SnNi2La (space group Pnma)
functional: r2SCAN
interband ε2 at 3 eV: 13
interband ε2 at 5 eV: 8.7

Sc6Ge2SiTe3 (space group C2/m)
functional: r2SCAN
interband ε2 at 3 eV: 12
interband ε2 at 5 eV: 7.5